With hybrid DFT (HSE06), we obtain for MoV2B6 (P6/mmm) a mean density of states in a window of roughly ±0.2 eV centred on E_F of 0.248 states/eV per atom.
Calculations on Ti5Mo4Al (P4/mmm) with DFT (PBEsol) yield a mean density of states in a window of roughly ±0.2 eV centred on E_F of 1.294 states/eV per atom.
Calculations on MgTiCuZn (F4̄3m) (under an applied pressure of 5 GPa) with DFT (r2SCAN) yield a mean density of states in a window of roughly ±0.2 eV centred on E_F of 0.482 states/eV per atom and an average Fermi velocity of 4.516 10⁵ m/s.
Calculations on cobalt(II) telluride (CoTe) (P6₃/mmc) with DFT (LDA) yield a mean density of states in a window of roughly ±0.2 eV centred on E_F of 0.829 states/eV per atom and an average Fermi velocity of 3.535 10⁵ m/s.
Calculations on NbV2Al3 (C2/m) with DFT (PBEsol) yield a mean density of states in a window of roughly ±0.2 eV centred on E_F of 0.593 states/eV per atom.
Calculations on HfSnSe₂Te₂ (P3̄m1) with DFT (r2SCAN) yield a mean density of states in a window of roughly ±0.2 eV centred on E_F of 0.136 states/eV per atom.
With rMS-RPBEl, we obtain for YTi₂N₃ (I4/mmm) (under an applied pressure of 3 GPa) a mean density of states in a window of roughly ±0.2 eV centred on E_F of 0.395 states/eV per atom.
With DFT (PBEsol), we obtain for BaScO₃ (Pm3̄m) a mean density of states in a window of roughly ±0.2 eV centred on E_F of 1.077 states/eV per atom, a direction-averaged Drude plasma frequency of 2.874 eV and a directionally averaged resistivity–mean free path product of 12.68 10⁻¹⁶ Ω m².
With DFT (PBEsol), we obtain for Hf₂Ti₂C (P3̄m1) (same cell size and shape as Hf₂Ti₂O) a mean density of states in a window of roughly ±0.2 eV centred on E_F of 0.686 states/eV per atom.
With DFT (PBEsol), we obtain for ZrNi2Cu3 (P6/mmm) a mean density of states in a window of roughly ±0.2 eV centred on E_F of 0.542 states/eV per atom, an isotropic shear modulus μ (Hill approximation) of 76.95 GPa, a Hill-averaged Young's modulus of 201.5 GPa, a c11 of 294.4 GPa, a c12 of 129.6 GPa and a c13 of 108.7 GPa.
With optPBE-vdW, we obtain for BaIn₂AgZn (I4mm) a mean density of states in a window of roughly ±0.2 eV centred on E_F of 0.566 states/eV per atom.
With hybrid DFT (HSE06), we obtain for MgLa (P4/nmm) a mean density of states in a window of roughly ±0.2 eV centred on E_F of 0.845 states/eV per atom.
With DFT (PBEsol), we obtain for MoRu₃ (P6₃/mmc) a mean density of states in a window of roughly ±0.2 eV centred on E_F of 0.989 states/eV per atom.
Calculations on Ta₂NbIr (Fm3̄m) with rMS-RPBEl yield a mean density of states in a window of roughly ±0.2 eV centred on E_F of 0.426 states/eV per atom and an average Fermi velocity of 3.532 10⁵ m/s.
Calculations on TaPd (P4/nmm) (ε_biax = +3% in the (001) plane, all other strains zero) with r²SCAN+rVV10 yield a mean density of states in a window of roughly ±0.2 eV centred on E_F of 0.516 states/eV per atom, an average Fermi velocity of 4.654 10⁵ m/s, an energy relative to the unstrained structure of 43.23 meV atom⁻¹ and a mean in-plane stress σ_∥ (positive = tensile) of 13.26 GPa.
Calculations on InAg₃ (Pmmm) with DFT (LDA) yield a mean density of states in a window of roughly ±0.2 eV centred on E_F of 0.308 states/eV per atom and an average Fermi velocity of 11.08 10⁵ m/s.